DFT results

monoclinic Cd$_{3}$I$_{5}$ (C2/m, No. 12) was studied in r2SCAN+rVV10, where its average volume per atom equals 36.9 Å³ per atom. Within r2SCAN+rVV10, hexagonal BaCaSi (P$\bar{6}$2m, No. 189) is found to have an average volume per atom of 32.7 Å³ per atom.